First-principles data

PBEsol+DMFT run on orthorhombic Co₅Ru₃ (space group Pmm2) finished: largest screened d-shell local moment in the paramagnetic phase = 0.691 Bohr magnetons, largest instantaneous d-shell moment m_inst = 1.612 Bohr magnetons, m*/m_band = 1.723
PBEsol+DMFT run on Pd3RhNi (space group Cm) finished: largest screened d-shell local moment in the paramagnetic phase = 0.502 Bohr magnetons, largest instantaneous d-shell moment m_inst = 1.291 Bohr magnetons, m*/m_band = 1.650
PBEsol+DMFT run on orthorhombic NiLa₂As (space group Pnma) finished: largest screened d-shell local moment in the paramagnetic phase = 0.066 Bohr magnetons, largest instantaneous d-shell moment m_inst = 1.026 Bohr magnetons, m*/m_band = 1.100
PBEsol+DMFT run on tetragonal VO (space group I4̄m2) finished: largest screened d-shell local moment in the paramagnetic phase = 2.233 Bohr magnetons, largest instantaneous d-shell moment m_inst = 2.552 Bohr magnetons
PBEsol+DMFT run on cubic ZnCuIrCo (space group F4̄3m) finished: largest screened d-shell local moment in the paramagnetic phase = 1.725 Bohr magnetons, largest instantaneous d-shell moment m_inst = 1.915 Bohr magnetons, m*/m_band = 6.320
PBEsol+DMFT run on tetragonal MoCoCaSrO₆ (space group P4₂/m) finished: largest screened d-shell local moment in the paramagnetic phase = 2.791 Bohr magnetons, largest instantaneous d-shell moment m_inst = 2.839 Bohr magnetons
PBEsol+DMFT run on tetragonal Al₄Nb₂Gd (space group I4/mmm) finished: largest screened d-shell local moment in the paramagnetic phase = 0.117 Bohr magnetons, largest instantaneous d-shell moment m_inst = 1.756 Bohr magnetons, m*/m_band = 1.063
PBEsol+DMFT run on trigonal Co₄Cu₅Pt (space group P3m1) finished: largest screened d-shell local moment in the paramagnetic phase = 1.247 Bohr magnetons, largest instantaneous d-shell moment m_inst = 1.784 Bohr magnetons, m*/m_band = 2.611
PBEsol+DMFT run on monoclinic SnV₂PtS₈ (space group P2/m) finished: largest screened d-shell local moment in the paramagnetic phase = 1.163 Bohr magnetons, largest instantaneous d-shell moment m_inst = 2.012 Bohr magnetons, m*/m_band = 1.972
PBEsol+DMFT run on monoclinic Pt₈Co₂Mn (space group C2/m) finished: largest screened d-shell local moment in the paramagnetic phase = 3.809 Bohr magnetons, largest instantaneous d-shell moment m_inst = 3.936 Bohr magnetons
PBEsol+DMFT run on tetragonal Pd₇VGe₂ (space group I4/mmm) finished: largest screened d-shell local moment in the paramagnetic phase = 2.060 Bohr magnetons, largest instantaneous d-shell moment m_inst = 2.595 Bohr magnetons
PBEsol+DMFT run on CrMnPd6 (space group P4/mmm) finished: largest screened d-shell local moment in the paramagnetic phase = 4.138 Bohr magnetons, largest instantaneous d-shell moment m_inst = 4.218 Bohr magnetons
PBEsol+DMFT run on rhombohedral CoRu₃Sc₂ (space group R3̄m), +1% [0001] uniaxial strain finished: largest screened d-shell local moment in the paramagnetic phase = 0.349 Bohr magnetons, largest instantaneous d-shell moment m_inst = 1.528 Bohr magnetons, m*/m_band = 1.326
PBEsol+DMFT run on L21 InFeCo₂ finished: largest screened d-shell local moment in the paramagnetic phase = 2.677 Bohr magnetons, largest instantaneous d-shell moment m_inst = 2.853 Bohr magnetons
PBEsol+DMFT run on tetragonal InFe₆Ge (space group P4/mmm) finished: largest screened d-shell local moment in the paramagnetic phase = 1.911 Bohr magnetons, largest instantaneous d-shell moment m_inst = 2.372 Bohr magnetons
PBEsol+DMFT run on monoclinic SnFeLaPbO₆ (space group Pc) (remark: not the ground state) finished: largest screened d-shell local moment in the paramagnetic phase = 4.701 Bohr magnetons, largest instantaneous d-shell moment m_inst = 4.729 Bohr magnetons
PBEsol+DMFT run on trigonal ZnMnBa₂O₂SeS (space group P3m1) finished: largest screened d-shell local moment in the paramagnetic phase = 4.798 Bohr magnetons, largest instantaneous d-shell moment m_inst = 4.819 Bohr magnetons
PBEsol+DMFT run on tetragonal CoFe₄Sb₄ (space group I4/m) finished: largest screened d-shell local moment in the paramagnetic phase = 1.592 Bohr magnetons, largest instantaneous d-shell moment m_inst = 2.255 Bohr magnetons, m*/m_band = 3.158
PBEsol+DMFT run on Ag2Co5Cu (space group Cmmm) finished: largest screened d-shell local moment in the paramagnetic phase = 1.240 Bohr magnetons, largest instantaneous d-shell moment m_inst = 1.725 Bohr magnetons, m*/m_band = 3.649
PBEsol+DMFT run on tetragonal AlNi₂Ti (space group P4/mmm) finished: largest screened d-shell local moment in the paramagnetic phase = 0.148 Bohr magnetons, largest instantaneous d-shell moment m_inst = 1.613 Bohr magnetons, m*/m_band = 1.265
PBEsol+DMFT run on hexagonal NiAgS₂ (space group P6₃/mmc) finished: largest screened d-shell local moment in the paramagnetic phase = 0.284 Bohr magnetons, largest instantaneous d-shell moment m_inst = 1.149 Bohr magnetons, m*/m_band = 1.378
PBEsol+DMFT run on orthorhombic Cu₃Mo (space group Pmmn) finished: largest screened d-shell local moment in the paramagnetic phase = 0.570 Bohr magnetons, largest instantaneous d-shell moment m_inst = 1.940 Bohr magnetons, m*/m_band = 1.348
PBEsol+DMFT run on trigonal PdCo (space group P3m1) finished: largest screened d-shell local moment in the paramagnetic phase = 1.286 Bohr magnetons, largest instantaneous d-shell moment m_inst = 1.806 Bohr magnetons, m*/m_band = 2.778
PBEsol+DMFT run on tetragonal Ni₉Co₂As (space group P4/mmm) finished: largest screened d-shell local moment in the paramagnetic phase = 1.381 Bohr magnetons, largest instantaneous d-shell moment m_inst = 1.784 Bohr magnetons, m*/m_band = 2.780
PBEsol+DMFT run on tetragonal CuRuCaSi₂ (space group I4̄m2), (001) biaxial strain, ε = -1.5% finished: largest screened d-shell local moment in the paramagnetic phase = 0.120 Bohr magnetons, largest instantaneous d-shell moment m_inst = 1.400 Bohr magnetons, m*/m_band = 1.075
PBEsol+DMFT run on orthorhombic NiFePt₂Co₆ (space group Amm2) finished: largest screened d-shell local moment in the paramagnetic phase = 2.184 Bohr magnetons, largest instantaneous d-shell moment m_inst = 2.587 Bohr magnetons
PBEsol+DMFT run on hexagonal MnTe₂ (space group P6₃mc) finished: largest screened d-shell local moment in the paramagnetic phase = 3.273 Bohr magnetons, largest instantaneous d-shell moment m_inst = 3.476 Bohr magnetons
PBEsol+DMFT run on orthorhombic NiRbCsCl₅ (space group Imm2) finished: largest screened d-shell local moment in the paramagnetic phase = 1.028 Bohr magnetons, largest instantaneous d-shell moment m_inst = 1.380 Bohr magnetons
PBEsol+DMFT run on MoCo3NiSi7 (space group Pmm2) finished: largest screened d-shell local moment in the paramagnetic phase = 0.104 Bohr magnetons, largest instantaneous d-shell moment m_inst = 1.752 Bohr magnetons, m*/m_band = 1.118
PBEsol+DMFT run on CoNi3Cu2 (space group P3m1), -1.2% uniaxial strain along [11-20] finished: largest screened d-shell local moment in the paramagnetic phase = 0.982 Bohr magnetons, largest instantaneous d-shell moment m_inst = 1.669 Bohr magnetons, m*/m_band = 2.233
PBEsol+DMFT run on hexagonal Al₅Mo (space group P6₃22) finished: largest screened d-shell local moment in the paramagnetic phase = 0.061 Bohr magnetons, largest instantaneous d-shell moment m_inst = 1.728 Bohr magnetons, m*/m_band = 1.057
PBEsol+DMFT run on cubic MgCoTi₂ (space group F4̄3m) finished: largest screened d-shell local moment in the paramagnetic phase = 0.878 Bohr magnetons, largest instantaneous d-shell moment m_inst = 1.869 Bohr magnetons, m*/m_band = 1.621